Formula & Symmetry & System & Method & Density of states within about 0.4 eV of the Fermi level [states/eV per atom] \\
\hline
Nb2WCo9 & P4/mmm & neutral W vacancy, 48-atom cell & hybrid DFT (HSE06) & 0.389 \\